First-principles data

Compound & Symmetry & System & Theory & Remark & Result \\
\hline
NbNiSi & #62 & DFT-r2SCAN optimised structure, b$_{0}$ < a$_{0}$ < c$_{0}$ & LAK & - & average carrier speed at the Fermi level 2.54 ×10⁵ m/s \\
adlayer of RhCp on Si-terminated MnP-type RhSi(011) (axes b < a < c) & - & A = 1.58 nm² & rev-vdW-DF2 & not checked against measurements; the surface itself rearranges; a forced packing, past saturation & integral formation energy per adsorbate at 5.1 nm⁻², Rh(s)/CH$_{4}$(g)/H$_{2}$(g) references 5.67 eV \\
quartz (SiO$_{2}$) & #154 & germanium-oxygen pair ($\mathrm{Ge_{Si}}$–$\mathrm{O_{i}}$), charge -1, spin 1/2, about C1 symmetry, nucleus: O with 1 Si at 1.79 Å, 1 Ge at 1.81 Å and 1 O at 2.04 Å, part of the defect, 2.04 Å from the atom with the most spin & HSE06 & - & site-projected net spin of p character (PAW sphere) 0.417 electrons \\
interstitial boron at the (101)/[010] symmetric tilt boundary in θ-phase CuAl$_{2}$ & - & one solute per 0.92 nm² of boundary area & PBEsol & not checked against measurements; a lower structure of the clean boundary exists & segregation energy at the most stable site, relative to an interstitial site in bulk CuAl$_{2}$ (negative = favourable) -0.39 eV \\
scission of surface-bound CH$_{3}$CO into surface-bound CH$_{3}$ and CO on Ir(111) & - & - & optB88-vdW//rev-vdW-DF2 & the same calculation in rev-vdW-DF2 missed its lab check & transition-state energy relative to the adsorbed reactant 1.38 eV \\
water-induced Si–H scission in the Si model cluster Si(SiH$_{3}$)(OH)$_{2}$-H under aqueous conditions & - & microsolvated by 3 additional waters, in pure water, associative channel & ωB97M-V/SMD//B3LYP-D4 & this method missed its lab check & Gibbs energy of activation at 25 °C taken as the largest increase from the reactants or any preceding minimum 96.8 kJ/mol; log10 of the per-bond transition state theory rate in s⁻¹ at 25 °C in pure H2O -4.2 \\
W on free-standing 1L h-BN with a V_B under +2% biaxial strain (tensile) & - & at the saddle point for penetration through the sheet & r2SCAN+rVV10 & - & deformation energy of the sheet 0.94 eV \\
wurtzite AlN & #186 & chromium-for-aluminum substitution (CrAl), RTA at 300 K, q = +1, S = 2/2, n$_{def}$ = 1×10²⁰ cm⁻³, without phonon–carrier scattering & r2SCAN + T-matrix and Boltzmann transport & this method missed its lab check on dopants that give free carriers; the defect's scattering is probably a little low; leaves out scattering by the defect's spin or reorientation & ν at 50% cumulative κ$_{L}$ 3.7 THz; phonon mean free path at 50% cumulative thermal conductivity 520 nm \\
CH$_{3}$C(C)CC(CH$_{2}$)CH$_{2}$* → CH$_{3}$C(C)CC(CH)CH$_{2}$* + H* on Ru(10$\bar{1}$5) & - & - & RPBE//rev-vdW-DF2 & - & transition-state energy relative to the adsorbed reactant 0.66 eV \\
monoclinic (P21/c) ZrO2 with Ca on 9.38% of the cation sites and compensating vacancies on 4.69% of the O sites & - & stress-free, one quasi-random Zr29Ca3O61 cell & r2SCAN+rVV10 & - & mean Ca charge state from Bader partitioning, positive for electron loss 1.59 e; mean Zr charge state from Bader partitioning, positive for electron loss 2.67 e; mean O charge state from Bader partitioning, positive for electron loss -1.35 e \\
m-HfO$_{2}$ & - & interstitial cobalt atom ($\mathrm{Co_{i}}$), charge +2, spin 1/2, about Ci symmetry, nucleus: Co with 4 O at 1.87 to 1.89 Å and 2 Hf at 2.53 Å, part of the defect and with the most spin & r2SCAN on HSE06 geometries & not checked against measurements & ⁵⁹Co nuclear quadrupole coupling constant 75.1 MHz \\
amorphous InGaZnO$_{4}$ & - & Zn atom (bonded to 3 O; to 4 O without the defect; 2.71 Å from the defect) at interstitial H (charge -1; as a hydroxyl; nearest metals Ga at 2.5 Å, Ga at 2.7 Å, In at 2.7 Å, Zn at 2.7 Å and Ga at 2.8 Å) & HSE06 on r2SCAN geometries & such values missed their lab check; a learned potential made the glass; it may ionize in a larger cell; metals trap two of the electrons, and in HSE06 such forms are almost never as stable as charge +1; includes a lasting rearrangement of the glass & ⁶⁷Zn NMR quadrupolar coupling parameter C_Q 52.6 MHz \\
single Cu adatom on bare W-terminated WC(0001) & - & - & r2SCAN+rVV10 & - & shortest distance to an W atom at the transition state of the lowest-barrier hop 2.48 Å; vertical distance above the clean surface's outermost atom at the saddle of the minimum-barrier hop 1.97 Å; Bader charge at the saddle point for the most favorable hop -0.20 e; size of the adatom's Hirshfeld spin moment at the activated state of the easiest hop 0.00 μ_B \\
CH$_{2}$CHCH$_{2}$O* → CH$_{2}$CHCHO* + H* on Cu(111) & - & - & rev-vdW-DF2 & not checked against measurements & ΔE of reaction with adsorbates at infinite separation 0.18 eV \\
aqueous conversion of [InCl4(H2O)2]⁻ (distorted octahedral, singlet) to [InCl4(H2O)]⁻ (trigonal bipyramidal, singlet) & - & water in the balanced reaction taken as liquid & r2SCAN-D4/SMD//B3LYP-D4 with no outer waters & not checked against measurements & standard Gibbs free energy change at 25 °C -0.4 kJ/mol \\
aqueous cleavage of the Si-O bond of Si(OH)3-OAs(OH)2 (a cluster model of arsenic-doped oxide) by water (helped by H3PO4) & - & associative attack at 1 molar etchant, with 3 more water molecules included explicitly & B3LYP-D4/C-PCM & this method missed its lab check & free energy difference at 25 °C between the two points that fix the ωB97M-V barrier (upper minus lower) 62.6 kJ/mol \\
CH3 adsorbed on Al-terminated RuAl(100) & - & - & rev-vdW-DF2 & - & adsorption-induced change in zero-point energy 0.13 eV; q$_{ads}$ (Bader) -0.80 e; ΔΦ upon adsorption (1 adsorbate per 1.07 nm²) 0.37 eV; highest adsorbate normal-mode frequency (harmonic approximation) 2967 1/cm \\
anatase TiO2 with 1 In for Ti and 1 Sb for Ti in 8 formula units & - & lowest arrangement found, stress-free, space group P1, the ideal anatase cell's axes a ≤ b & r2SCAN+rVV10 & not checked against measurements & a-axis lattice constant 3.813 Å; b 3.826 Å; length of lattice vector c 9.832 Å; formula unit volume V$_{fu}$ 35.86 Å³; maximum angular distortion of the unit cell from 90° 0.1 degrees \\
hydroxylated anatase TiO$_{2}$ (001) facet with 4.7 singly coordinated OH groups per nm² & - & Ti atom (in C9H21O6Ti; bonded to 3 O, and to 2 O of the surface) of the adsorbed product of the step O-Ti(OiPr)3* + O3 → O-Ti(OiPr)2(OCMe2-OOOH)* (earlier: Ti(OiPr)4 binds at O-H and loses OiPr as iPrOH), adsorbed at an areal density of 0.78/nm² & r2SCAN ΔSCF on r2SCAN+rVV10 geometries & not checked against measurements; the real surface's full reconstruction is left out; the product may have lower forms; less sure for a transition metal in a compound & core-level Ti 2p3/2 binding-energy shift (relative to Ti bonded to 4 O in gaseous Ti(OiPr)4) 0.34 eV; initial-state part of the Ti 2p3/2 shift (relative to Ti bonded to 4 O in gaseous Ti(OiPr)4) 1.47 eV; final-state (screening) part of the Ti 2p3/2 shift (relative to Ti bonded to 4 O in gaseous Ti(OiPr)4) -1.13 eV \\
breakdown of CH$_{3}$C(N)NC already adsorbed on Al/Co-terminated CoAl(110) into CH$_{3}$CN* and CN* & - & - & rev-vdW-DF2 & not checked against measurements; the program warned about an electronic state & ΔE of reaction with adsorbates at infinite separation -0.36 eV \\
MgO & #225 & interstitial titanium atom ($\mathrm{Ti_{i}}$) & G₀W₀@r2SCAN + r2SCAN relaxation energies & a lower state may be missing; the guest may have taken a host atom's site; less sure for a partly filled d or f shell; an unsure finite-size correction; the host's gap may be too narrow; not converged with the cell's size; not checked against measurements & (4+/3+) transition level above the valence band 2.50 eV \\
amorphous In-Ga-Zn-O (In:Ga:Zn = 2:1:3) & - & Zn atom (neighbours O at 1.92, 1.99 and 2.00 Å; nearest metal Zn at 2.80 Å; 3.41 Å from the defect) at an O vacancy (charge +2; the missing O was bonded to 2 In, 1 Ga and 1 Zn; nearest metals In at 2.2 Å, Ga at 2.3 Å, In at 2.3 Å, Zn at 2.9 Å and Zn at 3.4 Å) & HSE06 on r2SCAN geometries & such values missed their lab check; a learned potential made the glass; includes a lasting rearrangement of the glass & ⁶⁷Zn NMR quadrupolar coupling parameter C_Q 33.9 MHz; EFG asymmetry parameter η 0.26 \\
calcium-doped tetragonal ZrO$_{2}$ (space group P42/nmc) with Ca on 6.25% of its cation sites and compensating vacancies on 3.12% of its O sites & - & film constrained in plane to the (001) net of the polar phase, biaxially strained by -2%, own lowest-energy orientation, alloy modeled by one Zr$_{30}$Ca$_{2}$O$_{62}$ SQS & r2SCAN+rVV10 & - & average volume per cation 33.17 Å³; mean biaxial stress (tension positive) -5.2 GPa \\
otherwise Cl-terminated Si(001)-(2×1) & - & reaction NH3(g) → NH2* + H* (dissociative adsorption) at the two atoms of one dimer (bare Si and bare Si), simulation cell of area 2.36 nm² & r2SCAN+rVV10 & not checked against measurements & reactant adsorption energy (negative if bound) -1.97 eV; reaction energy ΔE (separated reactants → product) -2.65 eV \\